First-principles data

At the HSE06 level, a defect pair of sulfur on a lattice site and tellurium on a lattice site in diamond cubic elemental silicon (spin state with total moment 1 μB for defect charge +1 and 0 μB for defect charge 0) (remark: depends on the cell's size; from an extrapolated curve; such barriers missed their lab check, and real ones can be far lower) shows a classical capture barrier from the configuration-coordinate curves (electron capture at charge +1) of 0.16 eV.
At the HSE06 level, a defect pair of scandium at the silicon position and hydrogen in an interstitial position in 4H-carborundum (space group P6₃mc, No. 186) (k-type Si site, M = 1 μB (q = -1), M = 0 μB (q = -2), metastable structure at q = -1) (remark: one charge is never the lowest (negative U); such barriers missed their lab check, and real ones can be far lower) shows a classical capture barrier from the configuration-coordinate curves (electron capture at charge -1) of 0.34 eV and a Marcus capture barrier (electron capture at charge -1) of 0.71 eV.
At the HISS level, germanium at the silicon position in Si₂N₂O (disilicon dinitride oxide) (space group Cmc2₁, No. 36) (spin state with total moment 0 μB for defect charge 0 and 1 μB for defect charge -1) (remark: one charge is never the lowest (negative U); from an extrapolated curve; such barriers missed their lab check, and real ones can be far lower) shows a classical capture barrier from the configuration-coordinate curves (electron capture at charge 0) of 0.33 eV, a Marcus capture barrier (electron capture at charge 0) of 0.31 eV and a Marcus capture barrier (hole capture at charge -1) of 2.04 eV.
According to HSE06, cobalt at the lanthanum position in A-type lanthanum sesquioxide (spin state with total moment 5 μB for defect charge +1 and 4 μB for defect charge 0) (remark: the host also self-traps holes; such barriers missed their lab check, and real ones can be far lower) has a classical capture barrier from the configuration-coordinate curves (hole capture at charge 0) of 0.00 eV and a Marcus capture barrier (hole capture at charge 0) of 0.00 eV.
According to HISS, niobium at the indium position in zinc-blende indium monophosphide (space group F4̄3m, No. 216) (spin state with total moment 1 μB for defect charge +1 and 2 μB for defect charge 0) (remark: from an extrapolated curve; such barriers missed their lab check, and real ones can be far lower) has a classical capture barrier from the configuration-coordinate curves (hole capture at charge 0) of 0.30 eV.
At the HISS level, a defect pair of carbon at the oxygen position and hydrogen in an interstitial position in β-gallium sesquioxide (3-fold Ga-coordinated O site, mean distance 1.91 Å, total magnetic moment 1 μB for q = +2 and 0 μB for q = +1, metastable configuration for q = +1) (remark: it has rearranged away from the named sites; one charge is never the lowest (negative U); such barriers missed their lab check, and real ones can be far lower) shows a classical capture barrier from the configuration-coordinate curves (electron capture at charge +2) of 0.06 eV and a Marcus capture barrier (electron capture at charge +2) of 0.08 eV.
At the HSE06 level, Au on In's site in bixbyite In2O3 (space group Ia-3) (on the In site with 6 O neighbours at a mean 2.19 Å, net spin 1 μB at charge +1 and 0 μB at charge 0, in a metastable form at charge +1) (remark: one charge is never the lowest (negative U); such barriers missed their lab check, and real ones can be far lower) shows a classical capture barrier from the configuration-coordinate curves (electron capture at charge +1) of 0.04 eV and a Marcus capture barrier (electron capture at charge +1) of 0.08 eV.
According to r2SCAN, the oxygen vacancy in rock-salt magnesium monoxide (spin state with total moment 1 μB for defect charge +1 and 0 μB for defect charge 0) (remark: such barriers missed their lab check, and real ones can be far lower) has a classical capture barrier from the configuration-coordinate curves (electron capture at charge +1) of 0.50 eV, a Marcus capture barrier (electron capture at charge +1) of 0.43 eV, a classical capture barrier from the configuration-coordinate curves (hole capture at charge 0) of 0.81 eV and a Marcus capture barrier (hole capture at charge 0) of 0.79 eV.
According to DD-r²SCAN, a defect pair of hafnium at the silicon position and fluorine in an interstitial position in α-quartz silicon(IV) oxide (spin magnetic moments of 0 and 1 μB in charge states +1 and 0, respectively, metastable in charge state 0) (remark: it has rearranged away from the named sites; the same atoms are lower as another defect; a lower electronic state was found; one vibration describes it poorly; from an extrapolated curve; such barriers missed their lab check, and real ones can be far lower) has a classical capture barrier from the configuration-coordinate curves (electron capture at charge +1) of 0.07 eV.
According to DD-r²SCAN, nickel at the hafnium position in hafnon (hafnium(IV) silicate) (spin state with total moment 3 μB for defect charge +1 and 2 μB for defect charge 0) (remark: such barriers missed their lab check, and real ones can be far lower) has a classical capture barrier from the configuration-coordinate curves (hole capture at charge 0) of 0.05 eV and a Marcus capture barrier (hole capture at charge 0) of 0.04 eV.
According to DD-r²SCAN, a defect pair of carbon at the nitrogen position and the nitrogen vacancy in beta-trisilicon tetranitride (on N bonded to 3 Si at 1.73 Å on average and N bonded to 3 Si at 1.74 Å on average, magnetization 1 μB per cell at charge +1 and 0 μB per cell at charge 0, not the lowest-energy form at charge +1) (remark: one charge is never the lowest (negative U); one vibration describes it poorly; such barriers missed their lab check, and real ones can be far lower) has a classical capture barrier from the configuration-coordinate curves (hole capture at charge 0) of 0.17 eV and a Marcus capture barrier (hole capture at charge 0) of 0.06 eV.
According to r2SCAN, a defect pair of fluorine at the oxygen position and hydrogen in an interstitial position in HfZrO₄ (hafnium zirconate) (space group Pc, No. 7) (O site, 1 Hf + 2 Zr neighbours at a mean 2.11 Å, net moment 0 μB at charge +2 and 1 μB at charge +1) (remark: one charge is never the lowest (negative U); the pair isn't bound at some charges; from an extrapolated curve; such barriers missed their lab check, and real ones can be far lower) has a classical capture barrier from the configuration-coordinate curves (electron capture at charge +2) of 0.04 eV and a Marcus capture barrier (electron capture at charge +2) of 0.08 eV.
According to r2SCAN, a defect pair of silicon at the hafnium position and the oxygen vacancy in monoclinic hafnium(IV) oxide (space group P2₁/c, No. 14) (3-fold Hf-coordinated O site, mean distance 2.08 Å, total magnetic moment 1 μB for q = +1 and 0 μB for q = 0, metastable configuration for q = +1) (remark: one charge is never the lowest (negative U); such barriers missed their lab check, and real ones can be far lower) has a classical capture barrier from the configuration-coordinate curves (electron capture at charge +1) of 0.08 eV and a Marcus capture barrier (electron capture at charge +1) of 0.06 eV.
At the HISS level, lead at the zinc position in zinc-blende ZnSe (spin state with total moment 1 μB for defect charge +1 and 0 μB for defect charge 0) (remark: such barriers missed their lab check, and real ones can be far lower) shows a classical capture barrier from the configuration-coordinate curves (electron capture at charge +1) of 1.10 eV, a Marcus capture barrier (electron capture at charge +1) of 1.38 eV, a classical capture barrier from the configuration-coordinate curves (hole capture at charge 0) of 0.61 eV and a Marcus capture barrier (hole capture at charge 0) of 0.41 eV.
At the HSE06 level, cobalt at the titanium position in anatase (titanium(IV) oxide) (spin state with total moment 2 μB for defect charge +1 and 1 μB for defect charge 0) (remark: the same atoms are lower as another defect; the carrier changes its orbital on the way; the host also self-traps holes; from an extrapolated curve; such barriers missed their lab check, and real ones can be far lower) shows a classical capture barrier from the configuration-coordinate curves (hole capture at charge 0) of 0.03 eV and a Marcus capture barrier (hole capture at charge 0) of 0.02 eV.
According to DD-r²SCAN, a defect pair of phosphorus at the nitrogen position and the gallium self-interstitial in wurtzite gallium mononitride (spin magnetic moments of 0 and 1 μB in charge states +3 and +2, respectively, metastable in charge state +2) (remark: one charge is never the lowest (negative U); from an extrapolated curve; such barriers missed their lab check, and real ones can be far lower) has a classical capture barrier from the configuration-coordinate curves (electron capture at charge +3) of 0.20 eV.
At the HSE06 level, Pd on Ga's site in CuAu-I ordered InGaAs2 (space group P-4m2) (net spin 0 μB at charge +1 and 1 μB at charge 0) (remark: from an extrapolated curve; such barriers missed their lab check, and real ones can be far lower) shows a classical capture barrier from the configuration-coordinate curves (electron capture at charge +1) of 0.76 eV.
At the r2SCAN level, a defect pair of silver at the zinc position and the zinc vacancy in zincite (zinc monoxide) (spin state with total moment 1 μB for defect charge -2 and 0 μB for defect charge -3) (remark: the pair isn't bound at some charges; one charge would lose its carrier to a band; from an extrapolated curve; such barriers missed their lab check, and real ones can be far lower) shows a classical capture barrier from the configuration-coordinate curves (hole capture at charge -3) of 0.67 eV.
According to DD-r²SCAN, gold at the zinc position in cubic zinc monosulfide (spin state with total moment 1 μB for defect charge 0 and 0 μB for defect charge -1) (remark: from an extrapolated curve; such barriers missed their lab check, and real ones can be far lower) has a classical capture barrier from the configuration-coordinate curves (hole capture at charge -1) of 1.03 eV.
According to DD-r²SCAN, zirconium at the aluminum position in sapphire (aluminum(III) oxide) (spin state with total moment 1 μB for defect charge 0 and 2 μB for defect charge -1) (remark: such barriers missed their lab check, and real ones can be far lower) has a classical capture barrier from the configuration-coordinate curves (electron capture at charge 0) of 0.06 eV and a Marcus capture barrier (electron capture at charge 0) of 0.06 eV.
According to HISS, molybdenum at the aluminum position in wurtzite aluminium nitride (spin state with total moment 4 μB for defect charge -1 and 5 μB for defect charge -2) (remark: such barriers missed their lab check, and real ones can be far lower) has a classical capture barrier from the configuration-coordinate curves (electron capture at charge -1) of 0.00 eV and a Marcus capture barrier (electron capture at charge -1) of 0.00 eV.
At the r2SCAN level, chromium at the germanium position in rutile germanium(IV) oxide (space group P4₂/mnm, No. 136) (spin state with total moment 2 μB for defect charge 0 and 3 μB for defect charge -1) (remark: from an extrapolated curve; such barriers missed their lab check, and real ones can be far lower) shows a classical capture barrier from the configuration-coordinate curves (hole capture at charge -1) of 0.05 eV.